{"compound": "Ba₂ThHf₆O₁₆", "space_group": "R-3, #148", "system": "V_O⁰, oxygen chemical potential at its upper limit", "method": "r²SCAN", "energy of formation [eV]": 6.5}
{"compound": "zinc tungstate", "space_group": "P2/c, #13", "system": "V_O⁰, oxygen chemical potential at its upper limit", "method": "r²SCAN", "energy of formation [eV]": 5.2}
{"compound": "MgTi3N4", "space_group": "Pm-3m", "system": "neutral N vacancy, N-rich", "method": "r²SCAN", "energy of formation [eV]": 2.9}
{"compound": "copper indium telluride", "space_group": "I-42d, #122", "system": "V_Cu⁰, copper chemical potential at its upper limit", "method": "r2SCAN+rVV10", "energy of formation [eV]": 0.1}
{"compound": "Ag₂HgSiSe₃S", "space_group": "Cm, #8", "system": "V_S⁰, sulfur chemical potential at its upper limit", "method": "HSE06", "energy of formation [eV]": 2.1}
{"compound": "Ba₃Au₃Zn₂", "space_group": "Cmcm, #63", "system": "V_Zn⁰, zinc chemical potential at its upper limit", "method": "r²SCAN", "energy of formation [eV]": 0.3}
{"compound": "Li₂SrSnTe₄", "space_group": "I-42m, #121", "system": "V_Te⁰, tellurium chemical potential at its upper limit", "method": "r2SCAN+rVV10", "energy of formation [eV]": 1.3}
{"compound": "NiZr(BO₃)₂", "space_group": "R-3, #148", "system": "V_O⁰, oxygen chemical potential at its upper limit", "method": "r2SCAN+U", "energy of formation [eV]": 6.8}
{"compound": "Cs2Pt3Se4", "space_group": "Fmmm", "system": "neutral Se vacancy, Se-rich", "method": "r²SCAN", "energy of formation [eV]": 2.6}
{"compound": "Sr₂PdSn₆", "space_group": "Cmce, #64", "system": "V_Sr⁰, strontium chemical potential at its upper limit", "method": "r²SCAN", "energy of formation [eV]": 3.3}
{"compound": "Ba₄Zr₃O₁₀", "space_group": "I4/mmm, #139", "system": "V_Zr⁰, zirconium chemical potential at its upper limit", "method": "r²SCAN", "energy of formation [eV]": 15.7}
{"compound": "Fe₃Co₄Ga", "space_group": "P4/mmm, #123", "system": "V_Co⁰, cobalt chemical potential at its upper limit", "method": "r²SCAN", "energy of formation [eV]": 1.8}
{"compound": "rubidium tetrathioarsenate", "space_group": "Pnma, #62", "system": "V_S⁰, sulfur chemical potential at its upper limit", "method": "r²SCAN", "energy of formation [eV]": 0.9}
{"compound": "AgCuHgSiS4", "space_group": "Pc", "system": "neutral Hg vacancy, Hg-rich", "method": "r²SCAN", "energy of formation [eV]": 1.0}
{"compound": "CsGaP", "space_group": "Immm, #71", "system": "V_Ga⁰, gallium chemical potential at its upper limit", "method": "r²SCAN", "energy of formation [eV]": 2.0}
{"compound": "Ti₃NbIn₂N₂", "space_group": "P3m1, #156", "system": "V_In⁰, indium chemical potential at its upper limit", "method": "r²SCAN", "energy of formation [eV]": 1.6}